- bilayer of GaSe-type In2SSe (S-In-In-Se from the bottom) in AbbA AbbA stacking, bottom-up stacking notation, uppercase anions: r²SCAN+rVV10 (remark: not checked against measurements) stacking energy relative to AbbA BccB 85.23 meV per unit cell, vdW gap d<sub>vdW</sub> (atomic plane to atomic plane) 3.824 Å, ΔV (top vacuum − bottom vacuum) 371.6 mV
- bilayer of GaSe-type Ga2SSe (Se-Ga-Ga-S from the bottom) on GaSe with its upper layer shifted 1/6 of the cell's long diagonal from AbbA AbbA stacking, sites lettered from the bottom, anions in capitals, strained to a common lattice, AbbA BccB is at 1/3: r²SCAN+rVV10 (remark: not checked against measurements) stacking energy relative to AbbA BccB 39.16 meV per unit cell, vdW gap d<sub>vdW</sub> (atomic plane to atomic plane) 3.680 Å, ΔV (top vacuum − bottom vacuum) -224.8 mV
- bilayer of GaSe-type GaInS2 (S-In-Ga-S from the bottom) on GaSe-type GaInS2 (S-Ga-In-S from the bottom) midway between AbbA BccB and AbbA CaaC stacking, bottom-up stacking notation, uppercase anions: r²SCAN+rVV10 (remark: not checked against measurements) stacking energy relative to AbbA BccB 14.37 meV per unit cell, vdW gap d<sub>vdW</sub> (atomic plane to atomic plane) 3.205 Å
- bilayer of GaSe-type Ga2SSe (Se-Ga-Ga-S from the bottom) on GaSe-type Ga2SSe (S-Ga-Ga-Se from the bottom) midway between AbbA BccB and AbbA CaaC stacking, bottom-up stacking notation, uppercase anions: r²SCAN+rVV10 (remark: not checked against measurements) stacking energy relative to AbbA BccB 12.19 meV per unit cell, vdW gap d<sub>vdW</sub> (atomic plane to atomic plane) 3.437 Å